crystal; system; theory; remark; result
interstitial O near the Al2O3/Ga-terminated GaAs(001) interface; 2.4 Å into the GaAs from interface 2, the lower cation-terminated (001) face of GaAs against Al2O3, bonded to 1 As + 1 Ga at charge 0, bonded to 4 Ga at charge -2; hybrid DFT (HSE06); "one site in one model; a metastable level; its depth differs with its charge; this method missed its lab check; includes rebonding"; "Franck–Condon (vertical) charge transition level, -1 → -2, above the GaAs valence band edge 0.37 eV; relaxation energy after the vertical transition from charge -1 to -2 0.22 eV; ΔQ (-1/-2) 4.5 amu^½ Å"
an As vacancy near the interface of pseudomorphic Al0.25Ga0.75As on GaAs(001); 7.8 Å into the Al0.25Ga0.75As from interface 2, at a site bonded to 1 Al + 3 Ga; hybrid DFT (HSE06); "one site in one model; a metastable level; this method missed its lab check"; "Franck–Condon (vertical) charge transition level, +1 → 0, above the GaAs valence band edge 1.12 eV; relaxation energy after the vertical transition from charge +1 to 0 0.45 eV; Franck–Condon (vertical) charge transition level, 0 → +1, above the GaAs valence band edge 0.23 eV; relaxation energy after the vertical transition from charge 0 to +1 0.44 eV; ΔQ (+1/0) 8.0 amu^½ Å"
vacant As site close to the coherent, pseudomorphic In0.5Ga0.5P/GaAs(001) interface; 7.7 Å from the interface 1 plane, in GaAs, coordinated to 4 Ga; hybrid DFT (HSE06); "one site in one model; one charge is only metastable; this method missed its lab check"; "Franck–Condon (vertical) charge transition level, +2 → +1, above the GaAs valence band edge 0.42 eV; relaxation energy after the vertical transition from charge +2 to +1 0.65 eV; ΔQ (+2/+1) 11.5 amu^½ Å"